r²SCAN run on BaAgPSe3 [P21/m] finished: mean P-site bond distance (CN = 6) = 2.753 Å
r²SCAN run on aluminium orthophosphate [P2/c] finished: mean P-site bond distance (CN = 6) = 1.713 Å